Calculated properties

- Ag-Al compound AgAl (I41/amd), using the AgIn cell parameters: GGA-PBEsol mean nearest-neighbour (NN) spacing 3.013 Å, mean distance d_avg of the 12 nearest atoms from the Al site 3.037 Å